LaCuGa (space group P31m), Pt incorporated on the Cu sublattice (next to 3 Ga and 6 La), 1-in-18 replacement | vdW-DF3-opt1 | mean density of states in a window of roughly ±0.4 eV centred on EF: 0.601 states/eV per atom
Y3MnAl3Ge2 (space group P-62m), neutral Y vacancy, 27-atom cell | PBEsol (remark: not the ground state) | mean density of states in a window of roughly ±0.4 eV centred on EF: 0.500 states/eV per atom | spin polarization near the Fermi level: -45.68 % | maximum spin magnetic moment on a single atom: 2.814 μ_B
HfCoGe (space group P4/nmm), neutral Ge vacancy, 24-atom cell | r2SCAN | mean density of states in a window of roughly ±0.4 eV centred on EF: 0.604 states/eV per atom
Sn4Ge3 (space group P1) | PBEsol | mean density of states in a window of roughly ±0.4 eV centred on EF: 0.120 states/eV per atom
Pb2TiNbO6 (space group P4/mmm), Sn substituting for Pb, 1 in 8 | HSE12 | mean density of states in a window of roughly ±0.4 eV centred on EF: 0.224 states/eV per atom
ScAu5 (space group P-62m), Cd incorporated on the Au sublattice (next to 10 Au and 2 Sc), 1-in-30 replacement | HSE06 | mean density of states in a window of roughly ±0.4 eV centred on EF: 0.416 states/eV per atom
Ga3Al3N4As2 (space group P3m1) | PBEsol | mean density of states in a window of roughly ±0.4 eV centred on EF: 0.150 states/eV per atom
La8P3NS3 (space group R-3m), As substituting for P, 1 in 6 | r2SCAN+SOC | mean density of states in a window of roughly ±0.4 eV centred on EF: 0.604 states/eV per atom
fluorite-type platinum dialuminide (space group Fm-3m) | LDA | mean density of states in a window of roughly ±0.4 eV centred on EF: 0.390 states/eV per atom
Mn3Co (space group P63/mmc), Mo incorporated on the Mn sublattice, 1-in-18 replacement | LDA | mean density of states in a window of roughly ±0.4 eV centred on EF: 1.164 states/eV per atom
Pd7Au6Sn3 (space group P4/mmm) | LDA | mean density of states in a window of roughly ±0.4 eV centred on EF: 0.362 states/eV per atom
LaCu2Ga3 (space group P6/mmm), Sn incorporated on the Ga sublattice, 1-in-18 replacement | PBEsol | mean density of states in a window of roughly ±0.4 eV centred on EF: 0.337 states/eV per atom
Rh3Sn (space group P63/mmc), neutral Rh-on-Sn antisite, 24-atom cell | r2SCAN | mean density of states in a window of roughly ±0.4 eV centred on EF: 0.980 states/eV per atom
PtAgF4 (space group Fmmm), Ir incorporated on the Pt sublattice, 1-in-4 replacement | HISS (remark: doubtful: it relaxed to a cell whose proportions differ from the given one's by over 8%) | mean density of states in a window of roughly ±0.4 eV centred on EF: 0.000 states/eV per atom | net spin magnetic moment per cell: 5 μ_B | maximum spin magnetic moment on a single atom: 1.297 μ_B
MgNi4Ga3 (space group R-3m) | r2SCAN+SOC | mean density of states in a window of roughly ±0.4 eV centred on EF: 0.466 states/eV per atom
ZrPtAl (space group P-62c) | LDA | mean density of states in a window of roughly ±0.4 eV centred on EF: 0.490 states/eV per atom
Pt5Se8Te2 (space group P3m1), I incorporated on the Se sublattice (site 2 of 8), 1-in-32 replacement | rVV10 | mean density of states in a window of roughly ±0.4 eV centred on EF: 0.384 states/eV per atom
PdCu4 (space group C2/m), Au incorporated on the Pd sublattice, 1-in-6 replacement | optB86b-vdW | mean density of states in a window of roughly ±0.4 eV centred on EF: 0.315 states/eV per atom
Pt2Au13 (space group P-1), neutral Au vacancy (site 6 of 7), 30-atom simulation cell | HSE06 | mean density of states in a window of roughly ±0.4 eV centred on EF: 0.247 states/eV per atom
Ba8ZnGa2 (space group P-1), neutral Ga interstitial, 33-atom cell | HSE06 | mean density of states in a window of roughly ±0.4 eV centred on EF: 0.804 states/eV per atom
Mg4As3 (space group I-43d), neutral Mg self-interstitial, 56-atom simulation cell | PBEsol | mean density of states in a window of roughly ±0.4 eV centred on EF: 0.438 states/eV per atom
FeIr6Ga5 (space group C2/m), Pd incorporated on the Ir sublattice (next to 1 Fe and 7 Ga), 1-in-12 replacement | PBEsol | mean density of states in a window of roughly ±0.4 eV centred on EF: 0.492 states/eV per atom | spin polarization near the Fermi level: -33.86 % | net spin magnetic moment per cell: 7.643 μ_B | maximum spin magnetic moment on a single atom: 3.092 μ_B
MgLaPtGe2 (space group I-4m2), neutral Ge vacancy, 25-atom simulation cell | PBEsol | mean density of states in a window of roughly ±0.4 eV centred on EF: 0.403 states/eV per atom
HfZr3Pd2 (space group P4mm) | HISS | mean density of states in a window of roughly ±0.4 eV centred on EF: 0.552 states/eV per atom